First-principles data

[r²SCAN+rVV10] NaLuO2 (C2/c, monoclinic): density = 7.56 g/cm³, energy above competing phases = -147 meV/atom, cohesive energy = 5.97 eV/atom
[DFT-r2SCAN] SrRuO3 (Pnma): density = 6.48 g/cm³, energy above competing phases = -19 meV/atom, cohesive energy = 5.37 eV/atom, states at Fermi level = 0.24 per eV per atom; vs experiment: density 6.484 g/cm³ (orthorhombic)